crystal	space group	theory	300 K mean free path of conduction electrons [nm]
Zr2N	I41/amd	phonons alone in PBEsol, at 300 K	6.7
intermetallic ThGa2	P6/mmm	phonons alone in r2SCAN, at 300 K	17.6
yttrium aluminum carbide YAl2C2	P-3m1	phonons alone in PBEsol, at 300 K	13.4
Hf3N2S	P-6m2	phonons alone in PBEsol, at 300 K	11.5